{"compound": "Ca₄Zn₂N₂BiSb", "space_group": "P4/mmm", "method": "MACE-MPA-0 (machine-learned potential)", "softest optical mode frequency at q = 0 (negative if unstable) [cm^-1]": 59.83}
{"compound": "β-UCdO₄", "system": "uniaxial strain ε = +0.8% along [001]", "method": "PBEsol", "softest optical mode frequency at q = 0 (negative if unstable) [cm^-1]": 85.27, "mean high-frequency relative permittivity": 5.435, "orientationally averaged refractive index in the long-wavelength limit": 2.331}
{"compound": "Ag₂UF₆", "space_group": "P6̄2m", "method": "SevenNet-0 (machine-learned potential)", "softest optical mode frequency at q = 0 (negative if unstable) [cm^-1]": 24.88}
{"compound": "InSnCrH₆", "space_group": "P6̄m2", "method": "rVV10", "softest optical mode frequency at q = 0 (negative if unstable) [cm^-1]": -157.6}
{"compound": "La₂As", "space_group": "I4/mmm", "method": "MACE-MPA-0 (machine-learned potential)", "softest optical mode frequency at q = 0 (negative if unstable) [cm^-1]": 24.92}
{"compound": "Pb₃SnHg₂Te₆", "space_group": "Cmmm", "method": "MACE-MPA-0 (machine-learned potential)", "softest optical mode frequency at q = 0 (negative if unstable) [cm^-1]": -35.35}
{"compound": "Ni₂AgCuIn₈", "space_group": "P422", "method": "PET-OMat-S (machine-learned potential)", "softest optical mode frequency at q = 0 (negative if unstable) [cm^-1]": 43.49}
{"compound": "BaVMnP₂", "space_group": "I4̄m2", "method": "r2SCAN", "remark": "doubtful: the cells may be in different spin or electronic states, so their differences needn't come from the stated change", "softest optical mode frequency at q = 0 (negative if unstable) [cm^-1]": 81.78}
{"compound": "Zr4Ag", "space_group": "C2/m", "method": "PET-OMAD-S (machine-learned potential)", "softest optical mode frequency at q = 0 (negative if unstable) [cm^-1]": 88.77}
{"compound": "B7N2P3As2", "space_group": "R3m", "method": "PET-OMAD-S (machine-learned potential)", "softest optical mode frequency at q = 0 (negative if unstable) [cm^-1]": 93.72}
{"compound": "VWAl", "space_group": "P3m1", "method": "MACE-MPA-0 (machine-learned potential)", "softest optical mode frequency at q = 0 (negative if unstable) [cm^-1]": 164.8}
{"compound": "La3Cd2Sn4", "space_group": "C2/m", "method": "PBEsol", "softest optical mode frequency at q = 0 (negative if unstable) [cm^-1]": 39.59}
{"compound": "AgAuNiSn", "space_group": "P3m1", "method": "PBEsol", "softest optical mode frequency at q = 0 (negative if unstable) [cm^-1]": 49.27}
{"compound": "UPt₄B", "space_group": "P6/mmm", "method": "MACE-MPA-0 (machine-learned potential)", "softest optical mode frequency at q = 0 (negative if unstable) [cm^-1]": 35.74}
{"compound": "TiPd₂Ag₄", "space_group": "C2/m", "method": "EAM (force field)", "remark": "doubtful: it relaxed to a cell whose proportions differ from the given one's by over 8%", "softest optical mode frequency at q = 0 (negative if unstable) [cm^-1]": 83.90}
{"compound": "Y3PtZn2", "space_group": "P-3m1", "method": "SevenNet-0 (machine-learned potential)", "softest optical mode frequency at q = 0 (negative if unstable) [cm^-1]": 58.01}
{"compound": "Ti₂WSi₃C₆", "space_group": "P3m1", "method": "PET-OMat-S (machine-learned potential)", "softest optical mode frequency at q = 0 (negative if unstable) [cm^-1]": 51.21}
{"compound": "Ir5Ag", "space_group": "P4/mmm", "method": "MACE-MPA-0 (machine-learned potential)", "softest optical mode frequency at q = 0 (negative if unstable) [cm^-1]": 59.01}
{"compound": "Zr₃ZnP", "space_group": "Cmcm", "method": "PET-MAD-S 1.6 (machine-learned potential)", "remark": "doubtful: it relaxed to a cell whose proportions differ from the given one's by over 8%", "softest optical mode frequency at q = 0 (negative if unstable) [cm^-1]": 75.67}
{"compound": "IrRh₂Co₂Cu₃", "space_group": "Fmmm", "method": "MACE-MPA-0 (machine-learned potential)", "softest optical mode frequency at q = 0 (negative if unstable) [cm^-1]": 61.86}
{"compound": "NiS₂O₇", "space_group": "P1̄", "method": "PET-OMat-S (machine-learned potential)", "softest optical mode frequency at q = 0 (negative if unstable) [cm^-1]": 62.75}
{"compound": "C₄H₁₂Br₄CuN₂", "space_group": "C2/c", "system": "3 GPa", "method": "SevenNet-0+D3(BJ) (machine-learned potential)", "softest optical mode frequency at q = 0 (negative if unstable) [cm^-1]": 34.54}
{"compound": "Ag₂MgGeS₂Se₂", "space_group": "Fmm2", "method": "SevenNet-0 (machine-learned potential)", "softest optical mode frequency at q = 0 (negative if unstable) [cm^-1]": 39.98}
{"compound": "ordered Hf₀.₅Zr₀.₅C", "space_group": "P4/mmm", "method": "PET-MAD-S 1.6 (machine-learned potential)", "softest optical mode frequency at q = 0 (negative if unstable) [cm^-1]": 165.0}
{"compound": "PtPd₅", "space_group": "P6̄2m", "method": "EAM (force field)", "softest optical mode frequency at q = 0 (negative if unstable) [cm^-1]": 80.31}
{"compound": "ordered YPt₅In₁.₅Ga₀.₅", "space_group": "Amm2", "method": "PET-OMat-S (machine-learned potential)", "softest optical mode frequency at q = 0 (negative if unstable) [cm^-1]": 50.50}
{"compound": "NbIr2Co", "space_group": "Amm2", "method": "PBEsol", "softest optical mode frequency at q = 0 (negative if unstable) [cm^-1]": 112.7}
{"compound": "HfNb₅VN₇", "space_group": "I4mm", "method": "MACE-MPA-0 (machine-learned potential)", "softest optical mode frequency at q = 0 (negative if unstable) [cm^-1]": 45.03}
{"compound": "ReCo₂Ge", "space_group": "Fm3̄m", "method": "SevenNet-l3i5 (machine-learned potential)", "softest optical mode frequency at q = 0 (negative if unstable) [cm^-1]": 90.92}
{"compound": "Ag₅Al₇", "space_group": "Amm2", "method": "EAM (force field)", "remark": "doubtful: it relaxed to a cell whose proportions differ from the given one's by over 8%", "softest optical mode frequency at q = 0 (negative if unstable) [cm^-1]": 53.82}
{"compound": "ordered Na₀.₅Li₀.₅Sn₂Cl₅", "space_group": "I422", "method": "MACE-MPA-0 (machine-learned potential)", "softest optical mode frequency at q = 0 (negative if unstable) [cm^-1]": -160.8}
{"compound": "CrPd₃As₂", "space_group": "Ibam", "method": "PET-OMat-S (machine-learned potential)", "softest optical mode frequency at q = 0 (negative if unstable) [cm^-1]": -32.33}